First-principles data

compound; space group; system; lab value; method; remark; specific surface energy [J m⁻²]
Al₂InN₃; P-3m1, trigonal; (10-10) surface, 13.1 Å thick film; -; revTPSS; doubtful: it includes the strain energy of another functional's geometry; 3.1
Pd5Ni; P-3m1; (10-10) surface, 7.2 Å film; -; PET-OMat-S (machine-learned potential); -; 1.5
SnGe2Se3; P3m1; (11-20) surface, 6.0 Å film; -; GGA-PBEsol; -; 0.4
hexagonal moly disilicide; -; (0001) surface, 8.8 Å thick film; -; r2SCAN meta-GGA; -; 2.1
anatase titanium(IV) oxide; I4₁/amd, tetragonal; (110) surface, 6.7 Å thick film; TiO2 (anatase, I41/amd): mean surface energy = 0.7 J/m²; Buckingham (force field); -; 2.2
TaMnSi₄; C2/m, monoclinic; (100) surface, 15.6 Å thick film; -; PET-OMat-S (machine-learned potential); -; 1.4
tetragonal silver gallium disulfide; -; (110) surface, 8.2 Å thick film; -; GGA-PBEsol; doubtful: it includes the strain energy of another functional's geometry; 0.4
VCr2O6; P42/mnm; (001) surface, 17.1 Å film; -; RPBE; doubtful: it includes the strain energy of another functional's geometry; 1.1
MgCuAs; P4/nmm; (001) surface, 12.6 Å film; -; GGA-PBE; -; 0.6
zinc-blende boron monophosphide; F-43m, cubic; (110) surface, 8.0 Å thick film; -; GGA-PBEsol; -; 2.2
α-Ga2O3; R-3c; (0001) surface, 13.4 Å film; -; GGA-PBE; doubtful: it includes the strain energy of another functional's geometry; 1.6
MgPb; Pmma, orthorhombic; (100) surface, 16.0 Å thick film; -; GGA-PBEsol; -; 0.4
θ-tantalum(III) nitride; P-6m2, hexagonal; (11-20) surface, 8.8 Å thick film; -; SevenNet-0 (machine-learned potential); -; 2.0
Ga₃Al₂As₃Sb₂; R3m, rhombohedral; (11-20) surface, 4.1 Å thick film; -; PBE+D3(BJ); doubtful: it includes the strain energy of another functional's geometry; 0.7
RuPd₂NiGe₂; P-4m2, tetragonal; (001) surface, 6.5 Å thick film; -; GGA-PBEsol; doubtful: it includes the strain energy of another functional's geometry; 1.4
CoNiSi2; P21; (001) surface, 4.4 Å film; -; GGA-PBEsol; -; 1.6